Calculated properties

GeTeO₄ (Cmmm)
functional: MACE-MPA-0+D3(BJ) (machine-learned potential)
lowest optical phonon at the zone centre (negative if imaginary): -139.8 cm⁻¹

InGaZnO4 (R3m), -2% biaxial strain in the (0001) plane
functional: PBEsol
lattice constant a: 3.248 Å
lattice constant c: 26.24 Å
density: 6.520 g/cm³
mean distance to the nearest neighbour: 1.971 Å
shortest distance from O to its first shell of neighbours: 1.875 Å
longest distance from O to its first shell of neighbours: 2.174 Å
experimental value: InGaZnO4 (amorphous): density 5.9 g/cm³ (film, X-ray reflectivity)

WCoIr (Imma)
functional: vdW-DF-cx
remark: doubtful: the smearing may have much effect on the result
spin polarisation near the Fermi level: -22.76 %
largest spin moment on one atom: 0.638 μB

Nb₃Te₄ (P6₃/m), under uniaxial strain of -1% in the [11̄00] direction
functional: r2SCAN
lattice constant c: 3.672 Å
density: 7.118 g/cm³
mean distance to the nearest neighbour: 2.802 Å
shortest distance from Nb to its first shell of neighbours: 2.784 Å
longest distance from Nb to its first shell of neighbours: 3.038 Å
mean transverse strain: 0.273 %
experimental value: unstrained Nb3Te4 (P63/m): a = 10.671, c = 3.647 Å

TaCo₂Al (P4/mmm)
functional: PBEsol
transverse speed of sound in a polycrystal: 2.499 km/s
elastic Debye temperature: 357.7 K

SrBi₂O₄, freestanding sheet, +1.5% equibiaxial in-plane strain
functional: LAK
ionization potential: 4.91 eV

ordered In₀.₂₅Ga₀.₇₅As₀.₅Sb₀.₅ (Pm)
functional: SevenNet-0 (machine-learned potential)
bulk modulus: 42 GPa

Li₂CuAlN₂ (Pmn2₁)
functional: revPBE
volume: 9.9 Å³/atom

B2NP (P-6m2), at 1 GPa
functional: r2SCAN+D3(BJ)
hole mass (harmonic mean over directions): 0.115 m_e

SnPb₃Se₄ (Pm3̄m)
functional: PBEsol
remark: without LO-TO splitting
highest zone-center phonon: 97 cm-1

Ruddlesden-Popper strontium orthostannate (I4/mmm), (001) in-plane biaxial strain of -2%
functional: PBEsol
hole mass (harmonic mean over directions): 1.288 m_e
energy relative to the unstrained cell: 9.254 meV/atom
mean in-plane stress, positive in tension: -4.990 GPa

lanthanum yttrium oxide (P2₁/m)
functional: PBE
remark: doubtful
hole mass (harmonic mean over directions): 4.286 m_e

Co₃Sn₂O₈ (P2₁/c)
functional: PBE+U
magnetic moment: 0.69 μB/atom

GaScAl₂O₆ (R3), (0001) in-plane biaxial strain of -1.5%
functional: LDA
hole mass (harmonic mean over directions): 1.585 m_e

SiO2 (C2/c)
functional: r2SCAN
shortest distance from O to its first shell of neighbours: 1.602 Å
longest distance from O to its first shell of neighbours: 1.617 Å

HgMnSi (F-43m), on the lattice of AuMnSi
functional: r2SCAN
magnetic moment: 1.52 μB/atom

AgAuO (Cmme), +2.4% uniaxial strain along [100]
functional: PBEsol
hole mass (harmonic mean over directions): 0.253 m_e
energy relative to the unstrained cell: 0.837 meV/atom
uniaxial stress, positive in tension: 0.655 GPa

indium monoselenide, freestanding sheet
functional: PBE+D4
ionization potential: 6.11 eV

WGeO₄ (Pnna), (010) in-plane biaxial strain of +0.5%
functional: r2SCAN
volume: 13.3 Å³/atom

Ti2PtAl5 (P2)
functional: EAM (force field)
shear modulus (Hill average): 33.13 GPa
Young's modulus (Hill average): 89.70 GPa
Poisson's ratio (Hill average): 0.354
longitudinal speed of sound in a polycrystal: 5.201 km/s
transverse speed of sound in a polycrystal: 2.474 km/s
elastic Debye temperature: 326.6 K

Zn₃B₂Ge₃C₂ (P6̄m2), in the unit cell of Hg₃B₂Ge₃C₂
functional: optB86b-vdW
remark: doubtful
density of states within about 0.2 eV of the Fermi level: 0.173 states/eV per atom

HfTi₂VO₈ (Pmmm), under uniaxial strain of -1% in the [001] direction
functional: PBEsol
magnetic moment: 0.08 μB/atom

Li3PO4 (Pnma)
functional: mBJ
remark: doubtful
hole mass (harmonic mean over directions): 5.309 m_e

FeSi-type ruthenium monosilicide (P2₁3)
functional: PBEsol
bulk modulus: 228 GPa